1L-WSe2 channel with an a-Al0.8Sc0.2O1.5 dielectric | r2SCAN with hybrid band edges (remark: a learned potential made the glass; this method failed its lab check) | conduction band discontinuity ΔEc (positive if higher in Al0.8Sc0.2O1.5): 1.637 eV | valence band discontinuity ΔEv (positive if higher in WSe2): 3.582 eV
Im-3m Fe(100) on I4/mmm Ba3In2O6(001) | r2SCAN+rVV10 with HSE06 band edges (remark: this method failed a lab check: a barrier's change between two metals on one substrate) | n-SBH: -0.37 eV | p-SBH: 2.49 eV
EuSi2 on diamond(001) | r2SCAN with HSE06 band edges (remark: this method failed its lab check) | n-SBH: 4.63 eV | p-SBH: 0.67 eV
LaTe(100) [Fm-3m] deposited on Si3N4(11-20) [P6_3/m] | r2SCAN+rVV10 with HSE06 band edges (remark: this method failed a lab check: a barrier's change between two metals on one substrate) | n-SBH: 2.44 eV | p-SBH: 3.35 eV